Simulation summary

With r2SCAN+rVV10, we obtain for AlBeMgAgTe4 [#82] an energy of formation of -0.55 eV/atom.
Calculations on SiSeS [#154] with r2SCAN yield an energy of formation of -0.61 eV/atom.
With HSE06+D3, we obtain for CdAg2GeO4 [#31] an energy of formation of -0.92 eV/atom.
Calculations on rutile iridium dioxide with HSE06 yield an energy of formation of -0.79 eV/atom. When IrO2 (P42/mnm) is measured, the formation enthalpy is -249.4 kJ/mol.
Calculations on wurtzite indium(III) antimonide [#186] with r2SCAN+rVV10 yield an energy of formation of -0.19 eV/atom. Experimentally, InSb (cubic, F-43m) has a formation enthalpy of -30.5 kJ/mol (298 K).
With r2SCAN+rVV10, we obtain for Sn2GaNb [#122] an energy of formation of 0.40 eV/atom.
With r2SCAN, we obtain for Ti3W2O12 [Pbcn] an energy of formation of -2.74 eV/atom.
With r2SCAN, we obtain for molybdenum mononitride [#187] an energy of formation of -0.49 eV/atom. In experiments on MoN (phase not stated), the formation enthalpy is -17 kcal/mol.
With r2SCAN, we obtain for germanium oxide [#205] an energy of formation of -1.58 eV/atom. As measured, GeO2 (hexagonal, P3121) has a formation enthalpy of -558.35 kJ/mol (298 K).
Calculations on AlIrOsTi [#216] with r2SCAN yield an energy of formation of -0.97 eV/atom.
Calculations on TlLa2TaMo2O12 [P-1] with r2SCAN yield an energy of formation of -2.80 eV/atom.
Calculations on Nd2LuGa5O12 [I4122] with r2SCAN yield an energy of formation of -2.75 eV/atom.
With PBEsol, we obtain for YBeAl [P-6m2] an energy of formation of -0.27 eV/atom.
Calculations on SmAl2C2 [P63/mmc] with r2SCAN yield an energy of formation of -0.40 eV/atom.
With r2SCAN, we obtain for HfAl2O5 [#14] an energy of formation of -3.43 eV/atom.
Calculations on SnNaB6 [#64] with r2SCAN yield an energy of formation of 0.06 eV/atom.